We ran r2SCAN on rutile GeO2 (P42/mnm) with a 2.08% Cl fraction on the O sublattice (1.5×10²¹ cm⁻³) (periodic array of neutral dopants, at the undoped r2SCAN lattice, no spin-orbit coupling) (remark: the same calculation in HSE06 missed its lab check) and found that its calculated change in the gap between the host-like VBM and CBM on doping is -0.009 eV. We ran TASK on r²SCAN geometries on Si3Ge (space group P-4m2) in which Zn replaces 2.08% of the Si atoms (7.5×10²⁰ cm⁻³) (ordered alloy, periodic array of neutral dopants, site beside 2 Si and 2 Ge, at the undoped r2SCAN lattice, site symmetry mm2, no spin-orbit coupling) (remark: the same calculation in HSE06 missed its lab check; another form is close in energy, and other methods may prefer it) and found that its calculated change in the gap between the host-like VBM and CBM on doping is -0.172 eV. We ran r2SCAN on F-43m 3C-SiC with Cd impurities filling 3.12% of the C sites (N_Cd = 1.5×10²¹ cm⁻³) (periodic array of neutral dopants, at the undoped r2SCAN lattice, no spin-orbit coupling) (remark: not checked against measurements; its carriers are neither clearly free nor bound) and found that its calculated change in the gap between the host-like VBM and CBM on doping is 0.359 eV. When crystalline AlP (F-43m) containing 6.25 Zn_Al impurities per hundred Al sites (1.5×10²¹ cm⁻³) (periodic array of neutral dopants, at the undoped r2SCAN lattice, no spin-orbit coupling) is calculated with r2SCAN (remark: the same calculation in HSE06 missed its lab check), the calculated change in the gap between the host-like VBM and CBM on doping is -0.057 eV. When GaP (F-43m) with Te on 3.12% of the P sites (7.7×10²⁰ cm⁻³) (periodic array of neutral dopants, at the undoped r2SCAN lattice, no spin-orbit coupling) is calculated with LAK on r²SCAN geometries (remark: the same calculation in HSE06 missed its lab check), the calculated change in the gap between the host-like VBM and CBM on doping is -0.038 eV. We ran HSE06 on r²SCAN geometries on InAs (F-43m) with P replacing 3.12% of the As atoms (5.6×10²⁰ cm⁻³) (periodic array of neutral dopants, at the undoped r2SCAN+rVV10 lattice, no spin-orbit coupling) (remark: this method missed its lab check) and found that its calculated change in the gap between the host-like VBM and CBM on doping is 0.010 eV. When CdTe (F-43m) with I on 6.25% of the Te sites (9.0×10²⁰ cm⁻³) (periodic array of neutral dopants, at the undoped r2SCAN+rVV10 lattice, no spin-orbit coupling) is calculated with HSE06 on r²SCAN geometries (remark: this method missed its lab check), the calculated change in the gap between the host-like VBM and CBM on doping is -0.038 eV. We ran LAK on r²SCAN geometries on InAlP2 (P-4m2) with 6.25% of the P sites occupied by S (1.4×10²¹ cm⁻³) (ordered alloy, periodic array of neutral dopants, at the undoped r2SCAN lattice, no spin-orbit coupling) (remark: the same calculation in HSE06 missed its lab check) and found that its calculated change in the gap between the host-like VBM and CBM on doping is 0.034 eV.